Simulation summary

formula	symmetry	method	result
NbCo2P	Pnma	DFT (r2SCAN)	avg. Bader vol. (Nb) 12.8 Å^3; avg. Bader vol. (Co) 11.2 Å^3; avg. Bader vol. (P) 13.1 Å^3
Al2S3	C2/m	DFT (r2SCAN)	avg. Bader vol. (Al) 4.7 Å^3; avg. Bader vol. (S) 26.9 Å^3
Rb2Co(H2P2O7)2·2H2O	P-1	r2SCAN+U	avg. Bader vol. (Rb) 27.0 Å^3; avg. Bader vol. (Co) 9.2 Å^3; avg. Bader vol. (H) 1.5 Å^3; avg. Bader vol. (P) 2.9 Å^3; avg. Bader vol. (O) 17.2 Å^3
Ra2AmOsO6	Fm-3m	DFT (r2SCAN)	avg. Bader vol. (Ra) 25.4 Å^3; avg. Bader vol. (Am) 16.3 Å^3; avg. Bader vol. (Os) 10.9 Å^3; avg. Bader vol. (O) 13.1 Å^3
Zr3Ru3Ge2B	P-62m	DFT (r2SCAN)	avg. Bader vol. (Zr) 12.9 Å^3; avg. Bader vol. (Ru) 17.8 Å^3; avg. Bader vol. (Ge) 18.6 Å^3; avg. Bader vol. (B) 9.2 Å^3
Ba2PdCuAl4	Amm2	DFT (r2SCAN)	avg. Bader vol. (Ba) 29.4 Å^3; avg. Bader vol. (Pd) 33.2 Å^3; avg. Bader vol. (Cu) 26.4 Å^3; avg. Bader vol. (Al) 18.9 Å^3
C19H20O4	P1	r2SCAN+rVV10	avg. Bader vol. (C) 8.8 Å^3; avg. Bader vol. (H) 6.4 Å^3; avg. Bader vol. (O) 16.9 Å^3
CaInPuBr6	P-31c	r2SCAN+U	avg. Bader vol. (Ca) 13.9 Å^3; avg. Bader vol. (In) 33.5 Å^3; avg. Bader vol. (Pu) 21.7 Å^3; avg. Bader vol. (Br) 43.4 Å^3
SrFe2PN	Cmcm	DFT (r2SCAN)	avg. Bader vol. (Sr) 15.4 Å^3; avg. Bader vol. (Fe) 11.8 Å^3; avg. Bader vol. (P) 19.9 Å^3; avg. Bader vol. (N) 13.6 Å^3
BaPt2O6	P-31m	DFT (r2SCAN)	avg. Bader vol. (Ba) 26.0 Å^3; avg. Bader vol. (Pt) 12.1 Å^3; avg. Bader vol. (O) 14.5 Å^3
BaAg2Au	R-3m	DFT (r2SCAN)	avg. Bader vol. (Ba) 29.5 Å^3; avg. Bader vol. (Ag) 24.6 Å^3; avg. Bader vol. (Au) 28.9 Å^3
TiMoC2	R3m	DFT (r2SCAN)	avg. Bader vol. (Ti) 7.8 Å^3; avg. Bader vol. (Mo) 11.3 Å^3; avg. Bader vol. (C) 11.0 Å^3
Sr2NiCu3As4	P-4m2	DFT (r2SCAN)	avg. Bader vol. (Sr) 17.7 Å^3; avg. Bader vol. (Ni) 14.6 Å^3; avg. Bader vol. (Cu) 14.2 Å^3; avg. Bader vol. (As) 22.5 Å^3
Ni3Ga7	Im-3m	DFT (r2SCAN)	avg. Bader vol. (Ni) 13.6 Å^3; avg. Bader vol. (Ga) 15.1 Å^3
GeVSe3	P-1	r2SCAN+rVV10	avg. Bader vol. (Ge) 16.1 Å^3; avg. Bader vol. (V) 11.0 Å^3; avg. Bader vol. (Se) 28.7 Å^3
Cu2V2O7	C2/c	r2SCAN+U	avg. Bader vol. (Cu) 11.8 Å^3; avg. Bader vol. (V) 6.8 Å^3; avg. Bader vol. (O) 13.6 Å^3